[DFT-r2SCAN] Th2Co2Tl (Cmmm): enthalpy of formation = -0.20 eV/atom
[r²SCAN+rVV10 with HSE06 band edges] F-43m CdS(110) on Pnma PbBi2S4(001): ΔEv (CdS relative to PbBi2S4) = -0.138 eV, ΔEc (CdS relative to PbBi2S4) = 0.691 eV
[r²SCAN+rVV10] Pm-3m ZrRh3(100) on F-43m InAs(100) (remark: this method failed a lab check: work of separation): work of separation W_sep = 3.09 J/m^2
[r²SCAN+rVV10] Na2SeO3 (sodium selenite) (P21/c): enthalpy of formation = -1.61 eV/atom [expt.: formation enthalpy = -963.6 kJ/mol]